{"compound": "BaMg6Al2", "space_group": "P4/mmm", "method": "MACE-MPA-0 (machine-learned potential)", "bulk elastic modulus [GPa]": 39}
{"compound": "Hf5TaC2", "space_group": "P3m1, No. 156", "method": "DFT (PBEsol)", "bulk elastic modulus [GPa]": 151}
{"compound": "CuAg5ZnO8", "space_group": "Immm", "method": "MACE-MPA-0 (machine-learned potential)", "bulk elastic modulus [GPa]": 95}
{"compound": "Au2CuAg5", "space_group": "I4/mmm, No. 139", "method": "DFT (PBEsol)", "bulk elastic modulus [GPa]": 137}
{"compound": "MgCuPI", "space_group": "Pmm2, No. 25", "method": "PET-OMAD-S (machine-learned potential)", "bulk elastic modulus [GPa]": 44}
{"compound": "Nb2MnPd", "space_group": "P4/mmm", "method": "PET-OMat-S (machine-learned potential)", "bulk elastic modulus [GPa]": 184}
{"compound": "TiNi2Si2", "space_group": "I4/mmm, No. 139", "method": "HSE12", "bulk elastic modulus [GPa]": 188}
{"compound": "Hf2TiSiGe", "space_group": "Cm", "method": "MACE-MPA-0 (machine-learned potential)", "bulk elastic modulus [GPa]": 141}